Simulation summary

## amorphous phase of In-Ga-Zn-O with 1:3:6 cation stoichiometry, O atom (bonded to 1 Ga and 3 Zn at 1.90 to 2.22 Å), quenched structure 7, no defects
r2SCAN with semicore states results
remark: such values missed their lab check; a learned potential made the glass
¹⁷O NMR quadrupolar coupling parameter C_Q: -3.10 MHz

## free-standing (011) slab of polar orthorhombic (Pca21) Hf0.5Zr0.5O2 with 12 cation layers, spontaneous polarization along c, Hf/Zr/Hf/Zr plane sequence, 3 H2O/37 Å² adsorbed on each face, 1 H⁺/37 Å² shifted from the + face to the − face
PBEsol on r2SCAN+rVV10 geometries results
remark: not checked against measurements; the bare film is only metastable
reaction energy per cell of the bare film taking up H2O (negative when exothermic): -10.032 eV

## amorphous SiO2 with 4.1 OH per nm², etch step (*O)Si(OH)3 + H2O(g) + H2O(g) → *OH + H2O(g) + Si(OH)4(g) (H2O breaking the last Si-O back bond, with a second H2O as the proton's relay; once the site has reacted with 2 H2O), at the Si that starts bonded to O at 1.62, O at 1.63, O at 1.63 and O at 1.63 Å, whose 1.63 Å bond breaks, 1.45 nm² cell
HSE06-D3(BJ)//r2SCAN+rVV10 with a CCSD(T) cluster correction results
remark: r2SCAN+rVV10 missed its lab check on barriers; one patch of a glass that a learned potential made; one site of one small amorphous model; the saddle may be that of another motion; the surface is metastable, as it has a lower form
E_act (adsorbed reactants → TS): 1.83 eV
ΔE_TS vs. isolated reactants: 0.55 eV
E_a,rev (from adsorbed products): 1.33 eV
overall activation barrier including desorption (largest uphill energy difference from any state to a later one): 2.11 eV

## ZrO2 in the polar orthorhombic (Pca2₁) phase with anion-site N (3.12%) and compensating vacancies on 1.56% of the O sites, (001) thin film, ε_biaxial = 0%, Zr32O61N2 supercell, coherent switching via Pbcm with oxygen passing through the cation layers
r²SCAN results
remark: the same calculation in r2SCAN+rVV10 missed its lab check; real films switch at far lower fields
intrinsic E_c from the steepest slope of the path (forward): 16.2 MV/cm
ideal coercive field from the steepest point of the switching energy profile, backward: 15.3 MV/cm

## gaseous YH(NEtMe), name: (ethylmethylamido)hydridoyttrium
ωB97M-V//ωB97X-D3(BJ) results
remark: not checked against measurements
ionization energy (adiabatic, cation rearranged): 5.33 eV

## thermal ALD of Ni2Al3 on Al-terminated Ni2Al3(10-11) from Ni(EtCp)2, then Al(CH3CH(CH2)CH3)3, doses: 10 Pa for 2 s then 100 Pa for 10 s, with 5 s purges
a mean-field microkinetic model on rev-vdW-DF2 (worse than guessing on published processes) results
remark: this model missed its lab check; the model has no sink for the precursor's carbon, so any that stays limits growth; the cycles deposit an excess of the co-reactant's metal, with solid Al4C3 favoured; the co-reactant alone keeps depositing its own metal
net growth per cycle (GPC) of Al at 100 °C: 3.6 atoms/nm²
net growth per cycle (GPC) of Ni at 100 °C: 0.00 atoms/nm²

## aqueous HF2⁻ etching of the Si-O bond of Si(CH3)2-O in the ring cluster Si(CH3)2O(SiH2O)2 (model of a low-k organosilicate dielectric), 3 additional explicit H₂O, etchant at 1 mol L⁻¹, associative reaction path
ωB97M-V/SMD//B3LYP-D4 results
remark: this method missed its lab check
electronic energy ΔE of the prereaction complex referenced to the free reactants: -26.3 kJ/mol
electronic energy ΔE of the first TS (formation of the silicon-fluorine bond) with the isolated reactants as zero: 28.4 kJ/mol
electronic energy change on forming the intermediate adduct from the isolated reactants: -0.4 kJ/mol
relative electronic energy of transition state 2 (Si-O scission and H transfer, separated reactants as zero): 10.2 kJ/mol
electronic energy of the product complex relative to the isolated reactants: -48.9 kJ/mol

## amorphous In-Ga oxide (In:Ga = 1:2), 13 non-hydroxyl O atoms (those within 4 Å of the defect) at interstitial H (charge +1; as a hydroxyl; nearest metals Ga at 2.2 Å, Ga at 2.4 Å, Ga at 2.7 Å, Ga at 2.7 Å and Ga at 2.8 Å)
r²SCAN results
remark: not checked against measurements; a learned potential made the glass; includes a lasting rearrangement of the glass; without the cell's charged background, about 0.2 eV higher per unit of positive charge
site-averaged initial-state O 1s CLBE shift relative to the same sites without the defect: 0.08 eV

## wurtzite BeO, substitutional Li impurity at the Be site adjacent to the H interstitial, most stable configuration of each charge state
r²SCAN results
remark: the pair may not be bound; not checked against measurements
defect relaxation volume in charge state -2 at E_F = E_VBM: 12.6 Å³
relaxation volume in charge state -2 with the Fermi level at the conduction band minimum: -3.2 Å³
∂E^f/∂ε_biax, (001) plane, tensile ε > 0, q = -2, E_F = VBM: -404 meV/%
rate of change of the formation energy with uniaxial-stress tensile strain along [100], q = -2, Fermi energy at the valence band edge, lowest value over orientations: -159 meV/%
maximum strain derivative of the defect formation energy over orientations, uniaxial tension along [100], charge state -2, Fermi level at the VBM: -149 meV/%

## AlN(10-10) fully covered by NH2 on the top Al sites and H on the top N sites, one per site, reaction N-AlMe(OiPr)* + NH2 → N-Al(NH2)(OiPr)* + Me (ligand's substitution by a radical; following N-H* + AlMe2(OiPr) → N-AlMe(OiPr)* + CH4; the grafted Al is bonded to one N and one NH2 of the surface), surface cell area 0.93 nm²
ωB97M-V//r2SCAN+rVV10 results
remark: not checked against measurements
adsorption energy before reaction (negative if bound): -0.36 eV
reaction energy ΔE, separated reactants → separated products: -1.17 eV
reaction energy ΔE, separated reactants → adsorbed products (before desorption): -1.40 eV
desorption energy E_des (gaseous product): 0.23 eV

## reconstructed hydroxylated (0001) surface of hexagonal La2O3, carrying OH groups, following adsorption of 5.0 HCl per nm², removal of one surface atom as H2O(g), surface unit cell of 1.20 nm²
RPBE//r2SCAN+rVV10 results
remark: not checked against measurements; a rebuilt layer, which a real surface needn't reach; an upper bound
ΔE_rem (minimum over sites found, any ligands supplied by the surface): 1.03 eV

## gaseous GaBr, name: gallium monobromide
G0W0@ωB97X-D3(BJ)//ωB97X-D3(BJ) results
remark: not checked against measurements
electron binding energy of occupied level 2, numbered downward from the highest with degenerate levels taken together: 10.5 eV
electron binding energy of occupied level 3, numbered downward from the highest with degenerate levels taken together: 13.7 eV
electron binding energy of occupied level 4, numbered downward from the highest with degenerate levels taken together: 23.2 eV
electron binding energy of occupied level 5, numbered downward from the highest with degenerate levels taken together: 26.8 eV
electron binding energy of occupied level 6, numbered downward from the highest with degenerate levels taken together: 27.1 eV

## aqueous cleavage of the Ti-N bond of Ti(OOH)(OH)2-NHTi(OH)3 (a cluster model of titanium nitride in peroxide) by H2O2 (keeping its O-O bond), 3 extra explicit H2O, [etchant] = 1 M, incoming ligand coordinates to the metal first
ωB97M-V/SMD//B3LYP-D4 results
remark: this method missed its lab check; the vibrations don't confirm a saddle; the metal has fewer neighbors than in many solids, so may react far more easily than its film; the metal may hold too few waters; ωB97M-V's barriers on metals are below measured ones; forms with a further bridge, which can be much lower, were left out
in vacuo electronic energy contribution to the free energy of activation at 25 °C: 125.9 kJ/mol
continuum solvation component of the Gibbs free energy barrier at 25 °C: -61.0 kJ/mol
zero-point correction to the Gibbs free energy barrier at 25 °C: -13.5 kJ/mol
thermal enthalpy correction to ΔG‡ (excluding ZPE) at 25 °C: 1.1 kJ/mol
entropy term (-TΔS) of the free energy barrier at 25 °C: -3.1 kJ/mol

## β-Ga2O3 (010) surface without adsorbates, surface Ga atom (bonded to 3 O, and to O of the adsorbate; level with the adsorbate-free surface's top heavy atom) beside the adsorbed product of the step H2O → OH* + H* (H2O dissociates at a bond to H), adsorbate coverage of 0.73 per nm²
HSE06 ΔSCF on r2SCAN+rVV10 geometries results
remark: its lab check passed, but had no case like this; the surface is metastable, as it has a lower form; the product may have lower forms
Ga 2p3/2 core-level shift with respect to the substrate line: 0.19 eV

## P solute atom in the Σ9 (114)/[1-10] symmetric tilt GB of face-centred cubic Cu, 1 solute atom per 1.08 nm²
RPBE results
remark: only its sign in r2SCAN was checked against measurements; the fracture surfaces are metastable
change in ideal work of separation per segregant atom, Rice-Wang thermodynamic model, segregant at its most favourable site on either fracture surface (negative if embrittling): -0.78 eV

## amorphous phase of In-Ga-Zn-O with 3:1:1 cation stoichiometry, O atom (bonded to 2 In and 2 Zn; 2.90 Å from the defect) at an O vacancy (charge 0; the missing O was bonded to 2 In and 2 Zn; nearest metals Zn at 1.5 Å, In at 1.9 Å, In at 2.3 Å, Zn at 2.3 Å and Zn at 3.5 Å)
HSE06 on r2SCAN geometries results
remark: such values missed their lab check; a learned potential made the glass; it may ionize in a larger cell
¹⁷O NMR quadrupolar coupling parameter C_Q: 1.45 MHz

## Ru (P6_3/mmc, #194), random substitution of ruthenium by tungsten, N_defects/N_sites = 3.1/100
GGA-PBEsol results
closest W···W contact: 2.70 Å
minimum interatomic distance r_min for W-Ru pairs: 2.60 Å
closest Ru···Ru contact: 2.60 Å

## zinc-blende InP, substitutional C impurity at the P site adjacent to a substitutional Se impurity at the P site, charge 0, Cs symmetry, local vibrational mode: the highest of 3, mainly a stretch of In-C
PBEsol at r2SCAN's lattice results
harmonic wavenumber for a supercell of 64 lattice sites with single-k-point sampling: 529 cm⁻¹

## the reaction H2O* → OH* + H* on Al-terminated D023-ZrAl3(110)
rev-vdW-DF2 results
remark: not checked against measurements
reaction energy with each species adsorbed separately: -1.37 eV

## amorphous In-Zn-O with In:Zn = 1:1, In atom (bonded to 5 O; to 6 O without the defect; 3.63 Å from the defect) at an O vacancy holding one H (charge +1; as H on metal; the missing O was bonded to 1 In and 3 Zn; nearest metals Zn at 2.0 Å, In at 2.2 Å, Zn at 2.3 Å, In at 3.0 Å and Zn at 3.1 Å)
HSE06 on r2SCAN geometries results
remark: such values missed their lab check, which had only other elements; a learned potential made the glass; includes a lasting rearrangement of the glass
¹¹⁵In quadrupole coupling C_Q (eQV_zz/h): 376 MHz

## clean Ge(001)-(2×1), reaction GeH4(g) → GeH3* + H* (dissociative adsorption; GeH3 goes to the B atom and H to the Ge atom) at the two atoms of one dimer (bare Ge and bare B), surface cell area 2.56 nm²
rev-vdW-DF2//r2SCAN+rVV10 results
remark: not checked against measurements; one fragment hasn't reached its own site; other bonds change too
reaction energy with the separated reactants as the zero of energy, to the product: -1.09 eV

## O vacancy with added H near the Al2O3/GaN(0001) interface, 2.7 Å into amorphous Al2O3 from interface 1 (Ga face, (0001), of GaN)
HISS results
remark: one site in one model; one charge is only metastable; the same calculation in HSE06 missed its lab check
ε(+1/0) − E_VBM, GaN: 4.85 eV

## W (Im-3m, #229), solute element Sn at the (110)-oriented free surface, surface: vicinal (5 4 -1) (no reconstruction), step-edge direction: [1-11], terrace width: 11.6 Å, coverage: 1 Sn per 8.2 Å of step, reference: Sn substituted for top-layer W at mid-terrace
r2SCAN+rVV10 on rescaled PBEsol geometries results
remark: not checked against measurements
relative energy of the solute on a step-edge W lattice site: -0.50 eV
site energy of the solute adsorbed at the step, with a bulk reservoir for the extra tungsten atom: -0.46 eV
site energy as a terrace adatom (extra W atom referenced to the bulk): 0.30 eV

## aqueous conversion of [Y(NH2O)(H2O)6]²⁺ (distorted dodecahedral, singlet, ligand bound by 1 O on N and 1 amine N) to [Y(NH2OH)(OH)(H2O)6]²⁺ (dodecahedral, singlet, ligand bound by 1 O on N, protonated at amine N), balanced by liquid water; ligand, in any protonation state: hydroxylamine
ωB97M-V/SMD//B3LYP-D4 with no outer waters results
remark: not checked against measurements
standard Gibbs free energy change at 25 °C: 7.4 kJ/mol

## surface reaction CH3CH2OH_ads → CH2CH2OH_ads + H_ads on Mo(110) with 4.5 × 10¹⁴ cm⁻² of preadsorbed N(CH3)2, 1.12 nm² surface supercell
rev-vdW-DF2 results
remark: the layer rearranges into a higher form than its reference, and a lower one may exist
d(C–H) at the transition state for the bond being cleaved: 1.53 Å
magnitude of the TS imaginary frequency with the slab atoms held fixed: 1085 cm⁻¹
q_ads(TS), net Bader charge: -0.41 e
ΔE_ZPE‡ for the forward reaction: -0.17 eV

## one F atom on suspended graphene containing a double vacancy with its 4 rim C atoms replaced by O
transition-state theory on rev-vdW-DF2 on r2SCAN+rVV10 geometries results
remark: not checked against measurements; the atom probably desorbs more easily than it passes; rough, by a factor of ten or more; no tunnelling
log₁₀(k/s⁻¹) for through-sheet barrier crossing from the landing site at 25 °C: -59.2
log₁₀(k/s⁻¹) for through-sheet barrier crossing from the landing site at 400 °C: -19.1

## monoclinic HfO2 (P2_1/c, #14), substitutional In impurity at the Hf site adjacent to a substitutional Nb impurity at the Hf site, charge -1, spin 1/2, about C1 symmetry, nucleus: In with 7 O at 2.12 to 2.39 Å, part of the defect, 3.84 Å from the atom with the most spin
HSE06 results
remark: the isotropic part lacks core polarization
¹¹⁵In isotropic hyperfine constant: 88.7 MHz
¹¹⁵In dipolar hyperfine coupling T (A∥ = A_iso + 2T): 1.87 MHz

## amorphous GeS2, reaction Ge-S + HCl → Ge-Cl + H-S of one molecule with one Ge-S bond, at one 2.35 Å bond picked for a low transition state, with the attacked Ge bonded to 2 S, and the leaving S to 2 Ge at an angle of 83° to the bond, in the product
r2SCAN+rVV10 results
remark: a learned potential made the glass; the attacked bond doesn't fully break
Ge–S distance for the scissile bond (attacked to departing atom): 2.83 Å
distance between the attacked Ge and the Cl of the molecule: 2.24 Å
Cl–H distance (Cl from the molecule, H the transferred atom): 2.80 Å
distance between the leaving S and the transferred H: 1.35 Å

## zinc-blende Si0.5Ge0.5, substitutional Ni impurity at the Si site, an ordered alloy, charge -1, spin 1/2, about Cs symmetry, nucleus: Ni with 4 Ge at 2.29 to 2.35 Å, part of the defect and with the most spin
HSE06 results
remark: transition-metal guests' couplings missed their lab check; not the lowest state that a search found; not HSE06's ground state; the orbital term is left out, and may be large
axial nickel-61 hyperfine coupling constant b (convention A∥ = a + 2b): 36.5 MHz

## the aqueous cleavage of the Si-O bond of Si(CH3)(OH)2-OSiH3 (a cluster model of a low-k organosilicate) by F⁻, 1 further explicit water, etchant at 1 mol/L, associative path
ωB97M-V/SMD//B3LYP-D4 results
remark: this method missed its lab check; with so few waters the barrier may be far off
free energy of activation ΔG_act (25 °C, max. rise from reactants or any prior minimum): 39.5 kJ/mol
common logarithm of the transition-state theory (TST) rate per bond per second in 1 molar etchant at 25 °C: 5.9
log10 of the dilute-limit bimolecular TST rate constant per bond in M⁻¹ s⁻¹ at 25 °C: 8.6

## zinc-blende GaAs, substitutional Bi impurity at the Ga site, most stable configuration of each charge state
HSE06 results
(+2/+1) charge transition level above the VBM at -1.5% hydrostatic volume change: 0.307 eV
(+2/+1) charge transition level above the VBM at +1.5% hydrostatic volume change: 0.293 eV
ε(+2/+1) − E_VBM at -2% biaxial (001) strain: 0.225 eV
ε(+2/+1) − E_VBM at +2% biaxial (001) strain: 0.148 eV
ε(+2/+1) − E_VBM under [110] uniaxial stress at -1% strain: 0.241 eV
ε(+2/+1) − E_VBM under [110] uniaxial stress at +1% strain: 0.261 eV

## hydroxylated wurtzite ZnO(0001), with 5.6 bridging OH per nm², F atom (bonded to Zn of the surface) of intact adsorbed ClF3, coverage 0.92 per nm²
r2SCAN ΔSCF on r2SCAN+rVV10 geometries results
remark: its lab check passed, but had no case like this; the slab has an unscreened polarization field; partly dissociated, with a bond stretched by over 18%; the slab's own field lowers the top's lines by roughly 0.2 eV against the substrate's; at best metastable, as a reacted form is lower; a bond of the surface opens
BE(F 1s) relative to E_vac of the surface prior to adsorption (single-line experimental calibration): 686.94 eV